At the r²SCAN+rVV10 level, Bi$_2$Sn$_3$Se$_6$ [R$\bar{3}$m] shows a Bader partial charge averaged over Bi sites of 1.08 e, a Bader partial charge averaged over Sn sites of 0.93 e and a Bader partial charge averaged over Se sites of -0.83 e.

According to r²SCAN+rVV10, C$_{12}$H$_{18}$FeO$_6$Sn [P$\bar{1}$] has a Bader partial charge averaged over Fe sites of 0.64 e, a Bader partial charge averaged over Sn sites of 1.67 e, a Bader partial charge averaged over H sites of 0.02 e, a Bader partial charge averaged over C sites of 0.38 e and a Bader partial charge averaged over O sites of -1.20 e.

At the r²SCAN level, Ti2ZnSb3 [P-4m2] shows a Bader partial charge averaged over Ti sites of 1.26 e, a Bader partial charge averaged over Zn sites of -0.11 e and a Bader partial charge averaged over Sb sites of -0.81 e.

At the r²SCAN level, defect chalcopyrite ZnAl$_2$Se$_4$ shows a Bader partial charge averaged over Zn sites of 0.83 e, a Bader partial charge averaged over Al sites of 2.22 e and a Bader partial charge averaged over Se sites of -1.32 e.

At the r²SCAN level, YAuGa$_3$ [I4mm] shows a Bader partial charge averaged over Y sites of 1.74 e, a Bader partial charge averaged over Au sites of -1.45 e and a Bader partial charge averaged over Ga sites of -0.10 e.

At the r²SCAN+rVV10 level, Sn(OH)Br [C2/m] shows a Bader partial charge averaged over Sn sites of 1.37 e, a Bader partial charge averaged over O sites of -1.29 e, a Bader partial charge averaged over H sites of 0.59 e and a Bader partial charge averaged over Br sites of -0.68 e.

At the r²SCAN level, ScZr$_3$Al$_2$ [Pnma] shows a Bader partial charge averaged over Sc sites of 1.18 e, a Bader partial charge averaged over Zr sites of 0.38 e and a Bader partial charge averaged over Al sites of -1.15 e.

According to r²SCAN+U+rVV10, C$_2$H$_6$NiO$_6$ [P2$_1$/c] has a Bader partial charge averaged over Ni sites of 1.42 e, a Bader partial charge averaged over H sites of 0.46 e, a Bader partial charge averaged over C sites of 1.68 e and a Bader partial charge averaged over O sites of -1.26 e.

At the r²SCAN level, Na6Sn2S7 [C2/c] shows a Bader partial charge averaged over Na sites of 0.87 e, a Bader partial charge averaged over Sn sites of 1.58 e and a Bader partial charge averaged over S sites of -1.19 e.

According to r²SCAN, SnB$_4$S$_7$ [Pmn2$_1$] has a Bader partial charge averaged over Sn sites of 1.12 e, a Bader partial charge averaged over B sites of 1.61 e and a Bader partial charge averaged over S sites of -1.08 e.

At the r²SCAN level, Na5Pr4Si4O16F [I-4] shows a Bader partial charge averaged over Na sites of 0.89 e, a Bader partial charge averaged over Pr sites of 2.28 e, a Bader partial charge averaged over Si sites of 3.29 e, a Bader partial charge averaged over O sites of -1.62 e and a Bader partial charge averaged over F sites of -0.86 e.

According to r²SCAN, Ti$_6$Zn$_5$Al [Cmmm] has a Bader partial charge averaged over Ti sites of 1.02 e, a Bader partial charge averaged over Zn sites of -1.03 e and a Bader partial charge averaged over Al sites of -0.93 e.

According to r²SCAN, CoPdPt [Cmcm] has a Bader partial charge averaged over Co sites of 0.53 e, a Bader partial charge averaged over Pd sites of -0.02 e and a Bader partial charge averaged over Pt sites of -0.50 e.

At the r²SCAN level, Zr4NiSi [I422] shows a Bader partial charge averaged over Zr sites of 0.80 e, a Bader partial charge averaged over Ni sites of -1.42 e and a Bader partial charge averaged over Si sites of -1.77 e.

At the r²SCAN level, La$_2$Au$_2$Sn [P4/mbm] shows a Bader partial charge averaged over La sites of 1.55 e, a Bader partial charge averaged over Au sites of -1.26 e and a Bader partial charge averaged over Sn sites of -0.60 e.

According to r²SCAN, La$_3$Mg$_2$Au$_3$In [Amm2] has a Bader partial charge averaged over La sites of 1.44 e, a Bader partial charge averaged over Mg sites of 1.35 e, a Bader partial charge averaged over Au sites of -2.20 e and a Bader partial charge averaged over In sites of -0.41 e.

According to r²SCAN, Cu$_7$Al$_3$ [C2/m] has a Bader partial charge averaged over Cu sites of -0.66 e and a Bader partial charge averaged over Al sites of 1.53 e.

According to r²SCAN, PtCuZnGa [F$\bar{4}$3m] has a Bader partial charge averaged over Pt sites of -1.19 e, a Bader partial charge averaged over Cu sites of 0.10 e, a Bader partial charge averaged over Zn sites of 0.51 e and a Bader partial charge averaged over Ga sites of 0.58 e.

At the r²SCAN level, Rb$_4$KCu$_3$F$_{12}$ [I4/mmm] shows a Bader partial charge averaged over Rb sites of 0.91 e, a Bader partial charge averaged over K sites of 0.88 e, a Bader partial charge averaged over Cu sites of 1.52 e and a Bader partial charge averaged over F sites of -0.76 e.

At the r²SCAN level, Ti$_4$BBi$_2$ [I4/mcm] shows a Bader partial charge averaged over Ti sites of 1.07 e, a Bader partial charge averaged over B sites of -1.86 e and a Bader partial charge averaged over Bi sites of -1.21 e.

According to r²SCAN+rVV10, Y$_2$Te [C2/m] has a Bader partial charge averaged over Y sites of 0.83 e and a Bader partial charge averaged over Te sites of -1.67 e.

According to r²SCAN, Ti10Sn6B [P-31m] has a Bader partial charge averaged over Ti sites of 1.13 e, a Bader partial charge averaged over Sn sites of -1.54 e and a Bader partial charge averaged over B sites of -2.02 e.

According to r²SCAN+rVV10, Rb$_2$SrGeBr$_6$ [P2$_1$/c] has a Bader partial charge averaged over Rb sites of 0.85 e, a Bader partial charge averaged over Sr sites of 1.57 e, a Bader partial charge averaged over Ge sites of 1.05 e and a Bader partial charge averaged over Br sites of -0.72 e.

According to r²SCAN, Mg2PdSi2 [P4/mbm] has a Bader partial charge averaged over Mg sites of 1.62 e, a Bader partial charge averaged over Pd sites of -1.20 e and a Bader partial charge averaged over Si sites of -1.02 e.